formula & case & method & remark & result \\
\hline
hydroxyl-terminated β-Ga2O3(010), 5.8 terminal OH and 5.8 bridging OH per nm² & reaction OH* + MeOH → OMe* + H2O (surface group's replacement), 1.37 nm² cell & r2SCAN+rVV10 & - & QTAIM (Bader) charge of the reacting Ga atom at the transition state 2.03 e; QTAIM (Bader) charge of the reacting H atom at the transition state 0.63 e \\
clean (10-10) face of GaN & reaction B(C2H5)3(g) → B(C2H5)2* + C2H5* (dissociative adsorption; B(C2H5)2 goes to the N atom and C2H5 to the Ga atom) at two top atoms that face each other across a trough (bare Ga and bare N), 1.32 nm² cell & r2SCAN+rVV10 & - & QTAIM (Bader) charge of the reacting Ga atom at the transition state 1.63 e; QTAIM (Bader) charge of the reacting N atom at the transition state -1.77 e; QTAIM (Bader) charge of the reacting B atom at the transition state 1.98 e; QTAIM (Bader) charge of the reacting C atom at the transition state -0.55 e \\
hydroxylated m-HfO2(-111) with 2.3 terminal and 2.3 bridging OH per nm² & reaction O-GaMe2* + H2O → O-GaMe(OH)* + CH4 (co-reactant's ligand exchange; following O-H* + GaMe3 → O-GaMe2* + CH4; the grafted Ga is bonded to one O and one OH of the surface), 1.31 nm² cell & r2SCAN+rVV10 & charges from the smooth valence density & Bader charge Q_B (reacting Ga, TS) 1.60 e; Bader charge Q_B (reacting C, TS) -0.51 e; Bader charge Q_B (reacting O, TS) -1.25 e; Bader charge Q_B (reacting H, TS) 0.41 e \\
hydroxylated α-Al2O3 (0001) with a bridging OH density of 15.3 nm⁻² & reaction O-GaMe2* + H2O → O-GaMe(OH)* + CH4 (co-reactant's ligand exchange; following O-H* + GaMe3 → O-GaMe2* + CH4; the grafted Ga is bonded to one O and one OH of the surface), 1.37 nm² cell & r2SCAN+rVV10 & charges from the smooth valence density & Bader charge Q_B (reacting Ga, TS) 1.62 e; Bader charge Q_B (reacting C, TS) -0.40 e; Bader charge Q_B (reacting O, TS) -1.29 e; Bader charge Q_B (reacting H, TS) 0.44 e \\